- orthorhombic InAlAsBi (P222$_{1}$, orthorhombic), constrained to the InAlAsSb lattice: PET-MAD-S 1.6 (machine-learned potential) (remark: without LO-TO splitting) highest Γ-point phonon frequency 343 cm-1
- monoclinic ordered Ga$_{0.75}$Al$_{0.25}$P (Cm, monoclinic): r²SCAN unit cell dimension a 13.01 angstrom, unit-cell edge length b 3.848 angstrom, lattice constant c 6.663 angstrom, theoretical density 3.638 g/cm³, mean nearest-neighbor separation 2.296 angstrom, conventional unit cell angle β 99.83 degrees